crystal; space group; theory; result
Au3Sn2Sb2; Cm; AM05; D(E) averaged from about 0.2 eV below to about 0.2 eV above EF 0.405 states/eV per atom
Bi2MnS4; R-3m, no. 166; optB88-vdW; net magnetic moment μ 0.71 Bohr magnetons per atom